Computed values

WC gives a Cd dopant on an Au site in NiAu4Cu2 in I4/mmm (6.25% Cd) a density of states within about 0.4 eV of the Fermi energy of 0.483 states/eV per atom.
DFT (PBEsol) gives a Pd dopant on a Cu site in Nb2CuAl3 in P6_3/mmc (8.33% Pd) a density of states within about 0.4 eV of the Fermi energy of 0.369 states/eV per atom.
DFT (r2SCAN) predicts that Mg2HfTiP2N2 in P-1 has a density of states within about 0.4 eV of the Fermi energy of 0.087 states/eV per atom and a mixing energy relative to Mg2HfTiN4 and Mg2HfTiP4 in the P-1 structure of 431.5 meV atom⁻¹.
DFT (r2SCAN) predicts that LaAu4Ga3 in P4/mmm has a density of states within about 0.4 eV of the Fermi energy of 0.409 states/eV per atom.
r2SCAN+rVV10 gives Ti3CrPt12 in P4/mmm a density of states within about 0.4 eV of the Fermi energy of 0.555 states/eV per atom, an electron spin polarization in an energy window around E_F of 29.87 % and a maximum spin magnetic moment on a single atom of 3.490 μ_B.
r2SCAN+rVV10 predicts that Ni4AuZn3 in Pmma has a density of states within about 0.4 eV of the Fermi energy of 0.573 states/eV per atom.
r2SCAN+SOC gives a neutral Al vacancy (site 3 of 4) in ZrCu4Al8 in Immm (26-atom cell) a density of states within about 0.4 eV of the Fermi energy of 0.267 states/eV per atom.
revTPSS gives a Cr dopant on a vanadium site in Ta2VSi2 in P4/mbm (1 in 6) (remark: doubtful) a density of states within about 0.4 eV of the Fermi energy of 0.603 states/eV per atom, an electron spin polarization in an energy window around E_F of 3.99 %, a total magnetic moment per cell of 3.133 μ_B and a maximum spin magnetic moment on a single atom of 2.198 μ_B.